LDA gives MgZr3 in No. 59 an average DOS within approximately ±0.2 eV of the Fermi level of 0.902 states/eV per atom, a Voigt–Reuss–Hill shear modulus of 46.19 GPa, a VRH Young's modulus of 118.3 GPa, a VRH Poisson's ratio of 0.280, a longitudinal wave velocity of the polycrystalline aggregate of 5.085 km s⁻¹ and a speed of sound (shear waves, polycrystal) of 2.809 km s⁻¹.

r2SCAN gives a (100) slab of double perovskite Ba2CaReO6 in No. 87 (5.9 Å film) an average DOS within approximately ±0.2 eV of the Fermi level of 0.482 states/eV per atom.

r2SCAN gives a (010) slab of Zr3Pt3ZnAl2 in No. 38 (6.1 Å film) (remark: doubtful) an average DOS within approximately ±0.2 eV of the Fermi level of 0.951 states/eV per atom.

PBEsol predicts that PtCu4 in No. 87 has an average DOS within approximately ±0.2 eV of the Fermi level of 0.336 states/eV per atom, a Voigt–Reuss–Hill shear modulus of 57.33 GPa, a VRH Young's modulus of 156.3 GPa, a c11 of 252.8 GPa, a c12 of 149.2 GPa and a c13 of 169.7 GPa.

PBEsol predicts that TiAu4 in No. 87 (remark: doubtful: the average over energy may be far from the value at the Fermi level itself, and can even change the other way) has an average DOS within approximately ±0.2 eV of the Fermi level of 0.690 states/eV per atom.

LDA predicts that Cu4Al in No. 164 has an average DOS within approximately ±0.2 eV of the Fermi level of 0.315 states/eV per atom.

optPBE-vdW predicts that a (100) slab of Ni4Au2Sn7 in No. 12 (13.2 Å film) has an average DOS within approximately ±0.2 eV of the Fermi level of 0.470 states/eV per atom.

r2SCAN gives a (010) slab of La2AgCu in No. 31 (15.0 Å film) an average DOS within approximately ±0.2 eV of the Fermi level of 0.850 states/eV per atom.